First-principles data

YSc2 in P-3m1, Hf at the Y position, 1/9 substitution by BEEF-vdW => density of states within about 0.4 eV of the Fermi level 1.766 states/eV per atom
Sr3CoC3P2N in Pm by HSE => volume 21.0 Å³/atom
VMoC in P3m1 by SOGGA11 => bulk modulus 223 GPa
CaSn2S5 in Pmmn, 2D form, 3L by HISS => ionization potential 7.44 eV
YAuCuIn in F-43m, (110) surface plane, 9.5 Å slab by rMS-RPBEl => work function 3.65 eV
DyMn2Ge2 in I4/mmm by HSEsol => magnetic moment 2.47 μB/atom
Mo2Ir3B5 in Imm2 by r²SCAN => lattice constant a 2.883 Å, lattice constant b 15.64 Å, lattice constant c 4.701 Å
MgZn5S5Se in Pm, neutral vacant S site (site 5 of 5), simulation box of 24 atoms by HISS => calculated widest gap near the Fermi level 2.570 eV, calculated gap between filled and empty levels 2.570 eV
Cu2SiTe3 in Imm2, (100) surface plane, 6.3 Å slab by r²SCAN+SOC => density of states within about 0.2 eV of the Fermi level 0.743 states/eV per atom
Li6S2Se in I4/mmm, (101) surface plane, 4.0 Å slab by r²SCAN => electron affinity 1.41 eV
B1 SrS, (110) surface plane, 8.4 Å slab by HSE => electron affinity 1.67 eV
BaSrCa2Sb2O in I4mm by MS0 => hole mass (harmonic mean over directions) 0.266 m_e
PbTl2OsO6 in R-3, Zn at the Tl position, 1/6 substitution by vdW-DF2 => substitution energy -0.10 eV
MgZn3Se3Te in R3m, (11-20) surface plane, 6.2 Å slab by HSE => calculated smallest direct gap 2.916 eV
Ba3SrPd4Te4 in C2 by HSE => formation energy -1.43 eV/atom
Ga5AlAs4Sb2 in P3m1, Te substituting for Sb (next to 4 Ga), 1 in 8 by r²SCAN (remark: doubtful) => substitution energy 0.20 eV
Sc6SiS5 in C2/m, (010) surface plane, 16.5 Å slab by GGA-PBEsol => surface energy 1.15 J/m2
SiTe2 in P4_12_12 by HSE => calculated band gap 1.43 eV
BeGeN2 in Pna2_1 by HSE => volume 9.1 Å³/atom
Ga2AlSb3 in P6_3mc by r²SCAN => formation energy -0.23 eV/atom
BaPt2Sb2 in C2/m by HSE03 => calculated band gap 0.00 eV [observed: band gap = 0 eV (monoclinic variant of CaBe2Ge2 type, a metal, no gap)]
ScAu2AgGa2 in P-3m1, (11-20) surface plane, 4.4 Å slab by HSE => calculated band gap 0.00 eV
BaMnPtO6 in P312, neutral Pt-on-Mn antisite defect, 54-atom cell, μi = μi(pure element) by SCAN+rVV10 (remark: doubtful: it includes the strain energy of another functional's geometry) => formation energy 4.07 eV
RbKBrI in P4/mmm, S at the I position, 1/8 substitution by HSE => calculated widest gap near the Fermi level 2.766 eV, calculated gap between filled and empty levels 1.998 eV, net spin moment of the cell 1 μB, largest spin moment on one atom 0.813 μB